Simulation summary

Calculations on an Au atom occupying a Cr lattice site in L12 CrPt3 (25% Au substitution) with WC yield a density of states within about 0.4 eV of the Fermi level of 1.144 states/eV per atom, a spin polarisation near the Fermi level of 45.00 %, a net spin moment of the cell of 6.899 μB and a largest spin moment on one atom of 2.373 μB. Calculations on PtRh3Al4 (space group Im-3m) with SCAN yield a density of states within about 0.4 eV of the Fermi level of 0.444 states/eV per atom. With HSE, we obtain for ZrFe6P4 (space group P-6m2) a density of states within about 0.4 eV of the Fermi level of 0.290 states/eV per atom. With r²SCAN, we obtain for a Hf atom occupying a Sc lattice site in SrScSb (space group P4/nmm) (substitution level 1/8) a density of states within about 0.4 eV of the Fermi level of 0.928 states/eV per atom. Calculations on a Zn atom occupying an Al lattice site (next to 12 Al) in AgCu2Al4 (space group R-3m) (substitution level 1/16) with GGA-PBEsol yield a density of states within about 0.4 eV of the Fermi level of 0.279 states/eV per atom. With mBEEF, we obtain for Ag substituting for Zn in CaMgZn2Al2 (space group P-3m1) (1 in 12) a density of states within about 0.4 eV of the Fermi level of 0.367 states/eV per atom. Calculations on a F atom occupying an O lattice site in Ba2ZrRuO6 (space group I4/mmm) (substitution level 1/18) with HSE yield a density of states within about 0.4 eV of the Fermi level of 0.008 states/eV per atom, a net spin moment of the cell of 5 μB and a largest spin moment on one atom of 1.273 μB. With MS-PBEl, we obtain for Au substituting for Cu in SrCu2O3 (space group Cmmm) (1 in 12) a density of states within about 0.4 eV of the Fermi level of 0.292 states/eV per atom. With OFR2, we obtain for a Co atom occupying a Mo lattice site in Mo3Al2C (space group P4_132) (substitution level 1/12) a density of states within about 0.4 eV of the Fermi level of 0.630 states/eV per atom. With r²SCAN, we obtain for a neutral La vacancy in LaPt4Zn (space group F-43m) (24-atom cell) a density of states within about 0.4 eV of the Fermi level of 0.612 states/eV per atom. Calculations on an Al atom occupying a Ge lattice site in YPdZnGe2 (space group I-4m2) (substitution level 1/10) with GGA-PBEsol yield a density of states within about 0.4 eV of the Fermi level of 0.231 states/eV per atom. With vdW-DF3-opt1, we obtain for La2Pd4ZnAl3 (space group C222) a density of states within about 0.4 eV of the Fermi level of 0.678 states/eV per atom. Calculations on Au2Ni3Sn2 (space group R-3m) with GGA-PBEsol yield a density of states within about 0.4 eV of the Fermi level of 0.492 states/eV per atom. Calculations on a neutral C-on-Ge antisite (1-fold site) in Ge3SiC4 (space group Pm) (32-atom cell) with LAK yield a density of states within about 0.4 eV of the Fermi level of 0.202 states/eV per atom. With PBEsol+D3(BJ), we obtain for a Cd atom occupying an Au lattice site in BaAuZn2Ge (space group I4mm) (substitution level 1/5) a density of states within about 0.4 eV of the Fermi level of 0.389 states/eV per atom. Calculations on a neutral Ge vacancy (site 1 of 3) in Y2Pt3CuGe4 (space group P-4m2) (30-atom cell) with mBEEF yield a density of states within about 0.4 eV of the Fermi level of 0.423 states/eV per atom. With GGA-PBEsol, we obtain for an O atom occupying a N lattice site in Ca3MgN (space group Pm-3m) (substitution level 1/7) a density of states within about 0.4 eV of the Fermi level of 0.668 states/eV per atom. With HISS, we obtain for Ti3C2Si MAX phase a density of states within about 0.4 eV of the Fermi level of 0.246 states/eV per atom. Calculations on Sc3RhCu2 (space group P-3m1) with GGA-PBEsol yield a density of states within about 0.4 eV of the Fermi level of 0.703 states/eV per atom, a shear modulus (Hill average) of 42.41 GPa, a Young's modulus (Hill average) of 113.2 GPa, an elastic constant C11 of 176.4 GPa, an elastic constant C12 of 87.35 GPa and an elastic constant C13 of 78.71 GPa. Calculations on CoNiCu2 (space group P2/m) with HSE yield a density of states within about 0.4 eV of the Fermi level of 0.309 states/eV per atom, a spin polarisation near the Fermi level of -32.86 % and a largest spin moment on one atom of 2.134 μB. With r²SCAN, we obtain for a neutral S vacancy defect (next to 6 Y) in MgY2S3 (space group P-3m1) (24-atom supercell) a density of states within about 0.4 eV of the Fermi level of 0.331 states/eV per atom. With HSE, we obtain for a Bi atom occupying a Pd lattice site (9-fold site) in Pd3S (space group Cmcm) (substitution level 1/24) a density of states within about 0.4 eV of the Fermi level of 0.344 states/eV per atom. With PBEsol+SOC, we obtain for B2 CoAl (space group Pm-3m) a density of states within about 0.4 eV of the Fermi level of 0.509 states/eV per atom. Calculations on a F atom occupying an O lattice site in matlockite-type EuOCl (substitution level 1/8) with r²SCAN yield a density of states within about 0.4 eV of the Fermi level of 0.560 states/eV per atom, a spin polarisation near the Fermi level of 100 %, a net spin moment of the cell of 49 μB and a largest spin moment on one atom of 6.146 μB.